Mn-Cu compound MnCu3 [Pm-3m] | DFT-r2SCAN | single-axis rms displacement u_rms (Mn, 0 K): 0.043 angstrom | single-axis rms displacement u_rms (Cu, 0 K): 0.044 angstrom